According to PBE0-D3(BJ)//ωB97X-D3(BJ), the gas-phase ion-pair formation e⁻ + CoMe(CO)2 → CoMe(CO)⁻ + CO⁺ + e⁻ (remark: not checked against measurements) has a thermochemical threshold energy at 0 K of 13.86 eV.
At the CCSD(T)//ωB97X-D3(BJ) level, the gas-phase dissociative electron attachment e⁻ + Mg(iPr)Cl → MgCl + iPr⁻ (remark: not checked against measurements) shows a thermochemical threshold energy at 0 K of 2.47 eV.
At the ωB97M-V//ωB97X-D3(BJ) level, the gas-phase EI fragmentation YCl$_{2}$I + e⁻ → [YClI]⁺ + Cl + 2e⁻ (remark: not checked against measurements) shows a thermochemical threshold energy at 0 K of 11.88 eV.
At the B2GP-PLYP-D3(BJ)//ωB97X-D3(BJ) level, the gas-phase dissociative electron attachment e⁻ + Ru(Me-amd)(CO)2 → Ru(Me-amd)(CO)⁻ + CO (Me-amd: N,N'-dimethylacetamidinato) (remark: not checked against measurements) shows a thermochemical threshold energy at 0 K of 1.33 eV.
According to ωB97M-V//ωB97X-D3(BJ), the gas-phase dissociative ionization e⁻ + MoCl(PMe3) → MoCl⁺ + PMe3 + 2 e⁻ (remark: not checked against measurements) has a thermochemical threshold energy at 0 K of 9.59 eV.
According to B2GP-PLYP-D3(BJ)//ωB97X-D3(BJ), the gas-phase dissociative ionization e⁻ + SiMe2Et → SiMeEt⁺ + CH3 + 2 e⁻ (remark: not checked against measurements) has a thermochemical threshold energy at 0 K of 10.20 eV.
At the r²SCAN-D4//ωB97X-D3(BJ) level, the gas-phase dissociative ionization e⁻ + Ta(OEt) → Ta + OEt⁺ (rearranged) + 2 e⁻ (remark: not checked against measurements; includes a large, rough spin-orbit shift; an atom's spin-orbit lowering may be too small) shows a thermochemical threshold energy at 0 K of 10.73 eV.
At the ωB97M-V//ωB97X-D3(BJ) level, the gas-phase dissociative ionization e⁻ + IrMe → Ir + CH3⁺ + 2 e⁻ (remark: not checked against measurements) shows a thermochemical threshold energy at 0 K of 12.58 eV.
At the PBE0-D3(BJ)//ωB97X-D3(BJ) level, the gas-phase dissociative electron attachment e⁻ + Mo(dmae)2 → Mo(dmae)⁻ (rearranged) + dmae (dmae: 2-dimethylaminoethoxo) (remark: not checked against measurements; a ground state's spin is unsure) shows a thermochemical threshold energy at 0 K of 4.63 eV.
According to r²SCAN-D4//ωB97X-D3(BJ), the gas-phase dissociative electron attachment e⁻ + Zr(NH2)(NMe2)2 → Zr(NMe2)2⁻ + NH2 (remark: not checked against measurements) has a thermochemical threshold energy at 0 K of 4.00 eV.
At the r²SCAN-D4//ωB97X-D3(BJ) level, the gas-phase electron-impact dissociative ionization AlCl$_{2}$ + e⁻ → Cl⁺ + AlCl + 2e⁻ (remark: not checked against measurements) shows a thermochemical threshold energy at 0 K of 16.36 eV.
At the CCSD(T)//ωB97X-D3(BJ) level, ion-pair production in the gas phase (e + PtOF → PtO⁺ + F⁻ + e) (remark: not checked against measurements; a ground state's spin is unsure) shows a thermochemical threshold energy at 0 K of 10.35 eV.
According to r²SCAN-D4//ωB97X-D3(BJ), the gas-phase ion-pair formation e⁻ + RhCp(C2Me2) → RhCp⁻ + MeC≡CMe⁺ + e⁻ (C2Me2: 2-butyne) (remark: not checked against measurements; the double hybrid and the other functionals disagree) has a thermochemical threshold energy at 0 K of 11.09 eV.
According to r²SCAN-D4//ωB97X-D3(BJ), the gas-phase dissociative electron attachment e⁻ + Si(OMe)3(OiPr) → Si(OMe)2(OiPr) + OCH3⁻ (remark: not checked against measurements) has a thermochemical threshold energy at 0 K of 3.57 eV.
According to ωB97M-V//ωB97X-D3(BJ), ion-pair production in the gas phase (e + AsO$_{2}$Br → AsOBr⁺ + O⁻ + e) (remark: not checked against measurements; unsure, as CCSD(T) disagrees) has a thermochemical threshold energy at 0 K of 11.66 eV.
At the CCSD(T)//ωB97X-D3(BJ) level, the gas-phase ion-pair formation e⁻ + SnCl2(OMe) → SnCl2⁻ + OCH3⁺ (rearranged) + e⁻ (remark: not checked against measurements) shows a thermochemical threshold energy at 0 K of 6.91 eV.
According to CCSD(T)//ωB97X-D3(BJ), the gas-phase dissociative electron attachment e⁻ + IrMeF2 → IrF2⁻ + CH3 (remark: not checked against measurements) has a thermochemical threshold energy at 0 K of -0.24 eV.
According to PBE0-D3(BJ)//ωB97X-D3(BJ), the gas-phase dissociative ionization e⁻ + SnMe3(SiCl3) → SnMe3⁺ + SiCl3 + 2 e⁻ (remark: not checked against measurements) has a thermochemical threshold energy at 0 K of 9.25 eV.
At the ωB97M-V//ωB97X-D3(BJ) level, the gas-phase ion-pair formation e⁻ + ZrCl4(NCMe) → ZrCl3(NCMe)⁺ + Cl⁻ + e⁻ (NCMe: acetonitrile) (remark: not checked against measurements) shows a thermochemical threshold energy at 0 K of 6.97 eV.
At the PBE0-D3(BJ)//ωB97X-D3(BJ) level, the gas-phase reaction e + Nb(O)H₃ → Nb(O)H₂⁺ + H + 2e with rearrangement of the fragment ion (remark: not checked against measurements; a ground state's spin is unsure) shows a thermochemical threshold energy at 0 K of 10.65 eV.
At the B2GP-PLYP-D3(BJ)//ωB97X-D3(BJ) level, the gas-phase EI fragmentation TaCl$_{2}$Br$_{3}$ + e⁻ → [TaClBr$_{3}$]⁺ + Cl + 2e⁻ (remark: not checked against measurements) shows a thermochemical threshold energy at 0 K of 10.45 eV.
According to B2GP-PLYP-D3(BJ)//ωB97X-D3(BJ), the electron-attachment-induced cleavage of vapor-phase InClBr$_{2}$ into neutral InBr$_{2}$ and the atomic chlorine anion (remark: not checked against measurements) has a thermochemical threshold energy at 0 K of 0.05 eV.
At the PBE0-D3(BJ)//ωB97X-D3(BJ) level, the gas-phase dissociative ionization e⁻ + HfCl3(OCH2CF3) → HfCl2(OCH2CF3)⁺ (rearranged) + Cl + 2 e⁻ (remark: not checked against measurements) shows a thermochemical threshold energy at 0 K of 11.94 eV.
At the ωB97M-V//ωB97X-D3(BJ) level, the gas-phase ion-pair formation e⁻ + ZnEtBr → ZnBr⁻ + C2H5⁺ + e⁻ (remark: not checked against measurements) shows a thermochemical threshold energy at 0 K of 8.66 eV.